DFT results

| Compound | Symmetry | Case | Theory | Remark | Result |
|---|---|---|---|---|---|
| tetragonal FeMoSe4Cl | P4/nmm, no. 129 | - | vdW-DF-C09 | - | DOS near E_F (about ±0.4 eV) 0.728 states/eV per atom; maximum atom-resolved spin moment 3.055 Bohr magnetons |
| monoclinic Co2RuPd | P2_1/m, no. 11 | - | r²SCAN | doubtful | average volume per atom 12.8 Å3/atom |
| Ga7P2As3Sb2 | Cm | at 2 GPa | HSE | - | computed E_g^dir 1.098 eV; median optical transition energy E_med 4.658 eV |
| orthorhombic Na2CdPb | Cmcm, no. 63 | - | GGA-PBEsol | - | DOS near E_F (about ±0.2 eV) 0.302 states/eV per atom; shear modulus (VRH average) 10.18 GPa; polycrystalline Young's modulus (Hill) 25.92 GPa; polycrystalline Poisson's ratio ν (Hill average) 0.274; longitudinal sound velocity v_l (polycrystalline) 2.458 km s⁻¹; polycrystalline shear wave velocity 1.372 km s⁻¹ |
| triclinic C14H12N2O4 | P-1, no. 2 | (001) plane strained biaxially by +0.8% | rVV10 | doubtful | direction-averaged hole mass m_h (harmonic mean) 4.165 m₀ |
| SrSbAsO6 | P312 | +1.5% shear strain between [1-100] and [0001] | SevenNet-l3i5 (machine-learned potential) | - | energy relative to the unstrained structure 0.370 meV per atom; shearing stress (τ) 0.564 GPa |
| orthorhombic MoRu2Al6 | Fmmm, no. 69 | - | optB88-vdW | - | DOS near E_F (about ±0.2 eV) 0.695 states/eV per atom |
| trigonal BaCa2MgSnSiO8 | P3, no. 143 | - | GGA-PBEsol | - | heat of formation -2.70 eV per atom |
| monoclinic In2BP2As | Cm, no. 8 | - | r²SCAN | - | average volume per atom 21.0 Å3/atom |
| hexagonal Mn2Ir3Ge | P6_3/mmc, no. 194 | - | GGA-PBEsol | not the ground state | DOS near E_F (about ±0.4 eV) 0.776 states/eV per atom; spin polarisation of the electronic states near the Fermi level 14.31 %; shear modulus (VRH average) 39.49 GPa; polycrystalline Young's modulus (Hill) 111.4 GPa; stiffness matrix element C11 321.4 GPa; stiffness matrix element C12 168.3 GPa |
| B2 NiMn | Pm-3m, no. 221 | -2% uniaxial deformation along [001] | v2-sregTM | - | DOS near E_F (about ±0.2 eV) 0.693 states/eV per atom; Fermi-surface average of v_F 3.341 10⁵ m/s; spin polarisation of the electronic states near the Fermi level -59.98 %; maximum atom-resolved spin moment 3.532 Bohr magnetons |
| tetragonal CaWS4 | I4_1/a, no. 88 | - | HSE | - | energy at which optical absorption first reaches 10 per micrometre 2.460 eV; spectral reflectance at 589 nm 27.46 %; n at 589 nm 3.201; 589 nm extinction coefficient 0.046; n at 193 nm 2.164; 193 nm extinction coefficient 1.512 |